amorphous In-Ga-Zn-O (In:Ga:Zn = 3:1:1), O atom (bonded to 1 In, 1 Ga and 2 Zn; 2.64 Å from the defect) at an O vacancy with one H 3.6 Å away (charge -1; as H on metal; the missing O was bonded to 3 In; the metals nearest to the vacant site are Ga at 1.7 Å, In at 1.7 Å, In at 2.3 Å, In at 3.1 Å and In at 3.1 Å) | r²SCAN (remark: not checked against measurements; a learned potential made the glass; it may ionize in a larger cell; metals trap two of the electrons, and in HSE06 such forms are almost never as stable as charge +1; without the cell's charged background, about 0.2 eV higher per unit of positive charge; with the core hole its sign may differ) | initial-state chemical shift of the O 1s binding energy from its mean in the defect-free film 0.34 eV | O 1s binding energy shift without final-state effects, relative to the same atom in the absence of the defect 0.20 eV
indium zinc oxide (amorphous, 5 In per 1 Zn), In atom (bonded to 5 O at 2.07 to 2.29 Å), melt-quench model no. 4, without defects | LAK on r2SCAN geometries (remark: such values missed their lab check, which had only other elements; a learned potential made the glass; the sign means little, as η is near 1) | ¹¹⁵In nuclear quadrupole coupling constant (C_Q) -136 MHz
S-doped InAlP$_{2}$ (P4̅m2), 6.25% S_P, 1.4×10²¹ cm⁻³, ordered alloy, periodic dopants in charge state q = 0, undoped lattice parameters from r2SCAN | r²SCAN (remark: not checked against measurements; rough, as the carriers share unlike valleys) | mean Δa/a$_{0}$ (free cell) -0.006 % | stress-free strain along c 0.569 % | lattice strain perpendicular to the c axis upon cell relaxation -0.293 % | lattice strain Δa/a$_{0}$ normalised by the number of dopant atoms per unit volume -0.04 Å3 | computed strain-only band gap change ΔE$_{g}$ on doping -0.030 eV
Pca2_1 ZrO$_{2}$ (001) slab in vacuum (3 cation layers), polar c axis, bare surfaces | HSE06 on r2SCAN+rVV10 geometries (remark: not checked against measurements; includes the effect of the field from its faces' net charge; it may have no barrier to the lower form; only metastable) | surface excess energy per unit area relative to the parent crystal, averaged over both sides 2.065 J/m² | E$_{rel}$ (reference: bulk monoclinic P21/c) 1209.7 meV per cation
HfZrO$_{4}$ in Pc, Cr dopant on a Hf site ($\mathrm{Cr_{Hf}}$), polar orthorhombic phase, Hf and Zr in alternate (001) planes, charge -1, spin 3/2, about C1 symmetry, nucleus: Hf with 7 O at 2.04 to 2.26 Å, 3.43 Å from the atom with the most spin | HSE06 (remark: hardly checked against measurements for such a metal; the isotropic part lacks core polarization) | isotropic hyperfine coupling constant of ¹⁷⁷Hf 1.87 MHz | dipolar ¹⁷⁷Hf hyperfine coupling constant T (A∥ = a$_{iso}$ + 2T) 0.17 MHz
rhombohedral perovskite LaAlO$_{3}$, N dopant on an O site ($\mathrm{N_{O}}$), N↑ − N↓ equivalent to 1 μB at q = 0 and 0 μB at q = -1 | HISS | mass-weighted displacement ΔQ between charge states 0 and -1 2.68 amu^½ Å | maximum displacement of any atom between the q = 0 and q = -1 geometries 0.12 Å
Ta(110) (clean surface), surface Ta atom (bonded to H and 10 Ta, and to Ge of the adsorbate; 0.1 Å above the adsorbate-free surface's top heavy atom; one of 2 alike) beside reacted GeH4 (split into GeH (on Ta) and 3 × H (on Ta)), surface coverage 0.81 nm⁻² | r2SCAN+rVV10 (remark: other products may be lower) | bonded Ta–H distance 2.02 Å | min. Ta-Ta bond distance 2.76 Å | longest Ta–Ta bond 3.59 Å | bond length between surface Ta and adsorbate Ge 2.56 Å
amorphous In-Ga oxide (In:Ga = 1:1), Ga atom (bonded to 4 O; 2.40 Å from the defect) at interstitial H (charge -1; as a hydroxyl; nearest metals Ga at 2.4 Å, Ga at 2.6 Å, Ga at 2.6 Å, In at 2.7 Å and In at 3.4 Å) | LAK on r2SCAN geometries (remark: such values missed their lab check; a learned potential made the glass; metals trap two of the electrons, and in HSE06 such forms are almost never as stable as charge +1) | C_Q(⁷¹Ga) 12.3 MHz
SiH$_{3}$Cl* → SiH$_{2}$Cl* + H* on Ni/Si-terminated NiSi(111) with 2.6 preadsorbed PF$_{3}$ per nm², 1.16 nm² surface supercell | harmonic transition-state theory on rev-vdW-DF2 (remark: this method missed its lab check on clean surfaces' barriers; an adsorbed state may be short-lived) | log10 of the forward rate constant in s⁻¹ at 200 °C 7.4 | log10 of the forward rate constant in s⁻¹ at 300 °C 8.2 | log10 of the forward rate constant in s⁻¹ at 400 °C 8.8
the (110) surface of rock salt (Fm-3m) AlN, with water at a chemical potential of -1.5 eV from a free molecule's energy at 0 K, lowest termination found | r2SCAN+rVV10 (remark: this method missed its lab check) | γ -0.11 J/m²
unmodified copper (100), ordered monolayer of the carboxylic acid C13H10O2 (R-COOH → RCOO* + ½ H2, R = biphenyl-4-yl), molecular coverage 3.94 nm⁻², 2 per periodic cell | rev-vdW-DF2 | average number of bonds to the surface 3 per molecule | avg. bond length, adsorbate O to substrate Cu 2.08 Å
chlorinated rutile TiO2(110), with 2.6 terminal Cl and 2.6 bridging Cl per nm², surface Ti atom (bonded to 5 O, and to O of the adsorbate; 2.6 Å below the adsorbate-free surface's top heavy atom) beside intact adsorbed MeOH, surface coverage 0.87 nm⁻² | r2SCAN+rVV10 | smallest bond length d(Ti–O) 1.91 Å | max. Ti-O bond distance 1.98 Å | bond length between surface Ti and adsorbate O 2.07 Å
zincite (ZnO), Bi dopant on a Zn site ($\mathrm{Bi_{Zn}}$), charge +2, spin 1/2, about C3v symmetry, nucleus: Zn with 4 O at 1.92 to 2.05 Å, 2.05 Å from the atom with the most spin, mean of 6 alike | HSE06 | ⁶⁷Zn quadrupolar coupling constant C$_{Q}$ 20.0 MHz | EFG asymmetry (V$_{xx}$ − V$_{yy}$)/V$_{zz}$ 0.39 | Voronoi spin population of the atom 0.001 electrons | s-orbital spin population in the atom's PAW sphere -0.001 electrons | d-orbital spin population in the atom's PAW sphere 0.002 electrons
zinc-blende ZnS(110) with one H$_{2}$S per top-layer Zn, one third dissociated to SH + H, O atom (in OH; bonded to H, and to S of the surface; accepting an H bond from S, donating an H bond to S) of reacted atomic O (turned into OH (with H from the slab, on S)), surface coverage 0.82 nm⁻² | r2SCAN ΔSCF on r2SCAN+rVV10 geometries (remark: its lab check passed, but had no case like this; the surface is metastable, as it has a lower form; other products may be lower; less sure, as electrons probably drifted into a level that the hole pulls down) | O 1s binding energy (referenced to the vacuum level of the adsorbate-free surface, calibrated to one measured line) 537.65 eV
vitreous MgSiO$_{3}$, one He atom, at one cell's bottleneck, in a ring of 1 Mg, 4 Si and 5 O atoms, centred 1.71 Å from the nearest atom of the undisturbed glass, closest contact He to O 2.12 Å | PBE0-D3(BJ) on r2SCAN+rVV10 geometries (remark: not checked against measurements; a learned potential made the glass) | permeation energy barrier ΔE$_{perm}$ (top of the easiest pathway through the glass, with the free gas as zero) 1.00 eV | migration barrier from the lowest-energy site to the highest saddle point on the most favorable path through the glass 0.96 eV
V-doped 2H-WSe$_{2}$ (P63/mmc, 12.5% of W sites substituted, 2.0×10²¹ cm⁻³), layered bulk, ordered neutral dopant array, undoped-host r2SCAN+rVV10 cell, -6m2 site | r2SCAN+rVV10 (remark: not checked against measurements) | average distance from V to its nearest neighbors 2.486 Å | displacement of the V atom from its ideal lattice site 0.00 Å | spin magnetic moment per dopant atom 0.64 μB | mean undoped-host bond length at the substitution site 2.533 Å